{"compound": "AgCu₉", "space_group": "#65", "method": "MS-B86bl", "electronic density of states near the Fermi level (within about 0.2 eV) [states/eV per atom]": 0.302}
{"compound": "(101̄0) Fe₂Co surface", "space_group": "#164", "system": "film thickness 10.3 Å", "method": "r²SCAN", "electronic density of states near the Fermi level (within about 0.2 eV) [states/eV per atom]": 0.433, "spin polarization P close to the Fermi level [%]": -40.36, "maximum atom-resolved spin moment [Bohr magnetons]": 3.123}
{"compound": "BaCaZn", "space_group": "#123", "method": "r2SCAN+SOC", "electronic density of states near the Fermi level (within about 0.2 eV) [states/eV per atom]": 0.831}
{"compound": "CaRhSb₂", "space_group": "#160", "method": "mBEEF", "electronic density of states near the Fermi level (within about 0.2 eV) [states/eV per atom]": 0.376, "⟨vF⟩ [10⁵ m/s]": 5.432}
{"compound": "(110) FeNi₂ surface", "space_group": "#139", "system": "film thickness 7.0 Å", "method": "r2SCAN+rVV10", "electronic density of states near the Fermi level (within about 0.2 eV) [states/eV per atom]": 0.872, "spin polarization P close to the Fermi level [%]": -67.21, "maximum atom-resolved spin moment [Bohr magnetons]": 3.221}
{"compound": "Ru₅Pt", "space_group": "#187", "method": "HSE06", "electronic density of states near the Fermi level (within about 0.2 eV) [states/eV per atom]": 0.739}
{"compound": "Ti2TaIr", "space_group": "P4/mmm", "system": "(110) surface, 6.5 Å film", "method": "v2-sregTM", "electronic density of states near the Fermi level (within about 0.2 eV) [states/eV per atom]": 1.149}
{"compound": "MgTiIrPt", "space_group": "I-4m2", "method": "PBEsol", "electronic density of states near the Fermi level (within about 0.2 eV) [states/eV per atom]": 0.294, "⟨vF⟩ [10⁵ m/s]": 6.319, "Hill shear modulus [GPa]": 92.56, "Hill-averaged Young's modulus [GPa]": 240.2, "elastic tensor component C11 [GPa]": 283.7, "elastic tensor component C12 [GPa]": 152.2}
{"compound": "(110) TaRu₅Si₄ surface", "space_group": "#123", "system": "film thickness 6.2 Å", "method": "r2SCAN+D3(BJ)-ATM+SOC", "electronic density of states near the Fermi level (within about 0.2 eV) [states/eV per atom]": 0.424}
{"compound": "MgYAl", "space_group": "P-62m", "system": "(10-10) surface, 6.3 Å film", "method": "PBEsol", "electronic density of states near the Fermi level (within about 0.2 eV) [states/eV per atom]": 1.088}
{"compound": "YRh2Zn4", "space_group": "P42/mnm", "system": "(100) surface, 11.0 Å film", "method": "optB88-vdW", "electronic density of states near the Fermi level (within about 0.2 eV) [states/eV per atom]": 0.360}
{"compound": "Hf2ZrNbN4", "space_group": "R-3m", "method": "LDA", "electronic density of states near the Fermi level (within about 0.2 eV) [states/eV per atom]": 0.337}
{"compound": "(110) LiMoOsAl surface", "space_group": "#216", "system": "film thickness 8.5 Å", "method": "HSEsol", "electronic density of states near the Fermi level (within about 0.2 eV) [states/eV per atom]": 0.454}
{"compound": "(100) TaMo₃ surface", "space_group": "#129", "system": "film thickness 9.5 Å", "method": "r²SCAN", "electronic density of states near the Fermi level (within about 0.2 eV) [states/eV per atom]": 0.867}
{"compound": "Ru6Pt", "space_group": "R-3m", "method": "r2SCAN-L", "electronic density of states near the Fermi level (within about 0.2 eV) [states/eV per atom]": 1.144}
{"compound": "(001) Hf₄TiN₄ surface", "space_group": "#87", "system": "film thickness 9.0 Å", "method": "TM", "electronic density of states near the Fermi level (within about 0.2 eV) [states/eV per atom]": 0.427}